{"compound": "Tl17O7Br3", "space_group": "P63/mmc", "method": "r²SCAN+rVV10", "mean effective mass m* of the heavier charge carrier [m_0]": 0.82}
{"compound": "monoclinic Cd8Cl2Te7", "space_group": "Cm, monoclinic", "method": "r²SCAN+rVV10", "mean effective mass m* of the heavier charge carrier [m_0]": 0.72}